Relaxed structures from a DFT study of the gas-phase ligand exchange GaF3 + SnCl4 → GaClF2 + SnCl3F

They can include metastable forms and fragments. Learned potentials proposed many of the starting structures.

The products' complex (4 Cl, 3 F, 1 Ga and 1 Sn atoms, singlet), relaxed in ωB97X-D3(BJ):
9
pbc="F F F"
Ga -0.399 -1.476 0.941
F 0.083 -1.033 -0.802
F -2.093 -1.843 0.991
F -0.259 0.433 1.106
Sn 0.266 1.14 -0.757
Cl -1.369 1.146 -2.326
Cl 1.117 -2.435 2.027
Cl 2.448 0.807 -1.272
Cl 0.207 3.262 0.093

An intermediate (4 Cl, 3 F, 1 Ga and 1 Sn atoms, singlet), relaxed in ωB97X-D3(BJ):
9
pbc="F F F"
Ga -0.65 0.749 -1.613
F -2.182 0.186 -2.201
F 0.299 1.943 -2.441
F 0.389 -0.642 -0.982
Sn 0.512 -0.591 1.221
Cl -0.865 1.347 0.6
Cl 2.74 -0.356 0.868
Cl 0.307 -0.044 3.444
Cl -0.55 -2.592 1.105
